DFT results

Q: What does SevenNet-0 (machine-learned potential) give for Sc2YB2N5 (space group Immm)?
A: The lowest optical phonon at the zone centre (negative if imaginary) is -535.3 cm⁻¹.

Q: What does MACE-MPA-0 (machine-learned potential) give for a freestanding sheet of CaH2O2 (+1.5% in-plane biaxial strain) (remark: without LO-TO splitting)?
A: The highest zone-center phonon is 3814 cm⁻¹.